Simulation summary

r2SCAN predicts that Ga<sub>2</sub>NiCa (010) [Cmcm] has a ΔE<sub>ads</sub> of undissociated NH<sub>3</sub> at the r²SCAN level of -0.82 eV.